DFT results

Compound; Space group; Case; Functional; Strain energy (at 13.1% shear strain) [meV/atom]
ZrO2; P21/c; baddeleyite structure, axes a < b < c, β = 99°, in shear on (110) along [001], other stresses relaxed; DFT-r2SCAN; 49.0